First-principles data

PBEsol+DMFT predicts that geikielite (MgTiO3) has a largest lasting magnetic moment of any d shell in the paramagnetic regime of 0.019 μ_B and a largest equal-time local magnetic moment of any d shell of 1.168 μ_B.